Calculated properties

## CaZnBr2 (R-3m)
DFT (PBEsol) results
lowest zone-center optical phonon frequency (negative if imaginary): -26.18 cm⁻¹
orientationally averaged electronic relative permittivity εr,∞: 3.443
direction-averaged n(0): 1.855
Δn (ne − no): -0.131

## Ba3TiSe5 (I4/mcm), on the lattice of Ba3SiSe5
r2SCAN meta-GGA results
lowest zone-center optical phonon frequency (negative if imaginary): 43.37 cm⁻¹

## PdNiGe (P4/nmm), +0.75% biaxial strain in the (110) plane
r2SCAN meta-GGA results
lowest zone-center optical phonon frequency (negative if imaginary): 95.65 cm⁻¹

## Mn6InGaC2 (Fm-3m), +1% uniaxial strain along [001]
PET-OMat-S (machine-learned potential) results
lowest zone-center optical phonon frequency (negative if imaginary): 120.0 cm⁻¹

## K2NiCl4 (P4/mmm)
DFT-LDA results
lowest zone-center optical phonon frequency (negative if imaginary): 98.20 cm⁻¹

## La6IrO12 (R-3), +2.4% uniaxial strain along [0001]
HSE06 hybrid DFT results
lowest zone-center optical phonon frequency (negative if imaginary): 83.00 cm⁻¹

## InScMo2O8 (P-3m1), on the lattice of InAlMo2O8
DFT (PBEsol) results
lowest zone-center optical phonon frequency (negative if imaginary): -95.94 cm⁻¹
orientationally averaged electronic relative permittivity εr,∞: 4.262
direction-averaged n(0): 2.064
Δn (ne − no): -0.108

## HfGaAl2 (I4/mmm)
DFT (PBEsol) results
lowest zone-center optical phonon frequency (negative if imaginary): 82.44 cm⁻¹
phonon-limited in-plane resistivity ρab at 300 K: 9.689 μΩ-cm
phonon contribution to the c-axis resistivity at 300 K: 11.12 μΩ-cm
electron-phonon coupling strength λ: 0.223
electronic mean free path at T = 300 K: 15.59 nm

## PtRh2Cd (Cmmm)
DFT (PBEsol) results
lowest zone-center optical phonon frequency (negative if imaginary): 63.69 cm⁻¹

## TiCu2Al (Fm-3m)
HISS results
lowest zone-center optical phonon frequency (negative if imaginary): 150.3 cm⁻¹

## LiCd2GaS4 (I-42m), +3% biaxial strain in the (001) plane, other dimensions held
HSE06 hybrid DFT results
lowest zone-center optical phonon frequency (negative if imaginary): 67.69 cm⁻¹

## Sr2RuInO6 (Fm-3m), on the lattice of Sr2RuAlO6
r2SCAN meta-GGA results
lowest zone-center optical phonon frequency (negative if imaginary): -215.7 cm⁻¹

## MgSiN2 (Cm)
r2SCAN meta-GGA results
lowest zone-center optical phonon frequency (negative if imaginary): 178.6 cm⁻¹
orientationally averaged electronic relative permittivity εr,∞: 4.240
direction-averaged n(0): 2.059

## C54 TiGe2 (Fddd)
HSE06 hybrid DFT results
lowest zone-center optical phonon frequency (negative if imaginary): 100.3 cm⁻¹

## TlGeP (P3m1)
DFT-LDA results
lowest zone-center optical phonon frequency (negative if imaginary): 32.15 cm⁻¹

## Ag4Li2InGa (P4/mmm)
HSE06 hybrid DFT results
lowest zone-center optical phonon frequency (negative if imaginary): 35.62 cm⁻¹